Simulation summary

vdW-DF2 predicts that the (010) surface of In2GeTe6 (C2/c) (13.4 Å film) (remark: doubtful: it includes the strain energy of another functional's geometry) has a surface formation energy of 0.2 J/m^2. PBEsol gives inverse trirutile Cr₂TeO₆(001) surface (slab thickness = 18.3 Å) a net magnetic moment μ of 0.4 μB per atom. HSE06 predicts that Te_As in MgSiPAs (I2₁2₁2₁, No. 24) (1 out of 10) has a calculated max. energy gap near EF of 1.818 eV and a calculated HOMO-LUMO gap of 0.000 eV. PBEsol predicts that a (010) film of ScTiGe4 (about 9 Å thick (on the ordered crystal's own axes), with La for the outermost Sc) has a mean nearest-neighbour (NN) spacing of 2.636 Å, a thickness t measured between outermost atomic centres of 8.252 Å and a nearest-neighbour distance from a substitution site to the rest of the slab of 2.947 Å. HISS predicts that a two-dimensional crystal of In₃Ga₅Se₄S₄ (Pm, No. 6) (1L) has a calculated lowest direct bandgap of 3.057 eV and an orientationally averaged effective hole mass (harmonic average) of 2.914 m₀. r²SCAN predicts that Sb substituting for S (site 6 of 6) in Cd4Hg3S6Se (P1) (1 in 12) has an energy of substitution of 2.1 eV. SOGGA predicts that Nb₅Mo(110) surface (P4/mmm, No. 123) (slab thickness = 9.2 Å) has a WF of 4.5 eV. HSE06+D3(BJ) gives neutral V_S (site 1 of 2) in Hf₃S₄Se₂ (P31m, No. 157) (27-atom supercell) a calculated HOMO-LUMO gap of 0.000 eV. HSE06 predicts that Re_Pt in 1T-PtS₂ (1 out of 9) (remark: doubtful: it includes the strain energy of another functional's geometry) has an energy of substitution of 0.9 eV. HSE06 gives SrTaF₇(010) surface (P2₁/m, No. 11) (slab thickness = 3.6 Å) a VBM depth below vacuum of 10.3 eV. HSE06 predicts that Na₃LiWO₅(001) surface (P-1, No. 2) (slab thickness = 14.1 Å) has a calculated lowest direct bandgap of 4.842 eV. r²SCAN predicts that a neutral Pd vacancy (next to 2 Au, 1 Ca and 6 Pd) in CaPd3Au (Imma) (30-atom cell) has a D(E) averaged from about 0.4 eV below to about 0.4 eV above EF of 0.500 states/eV per atom.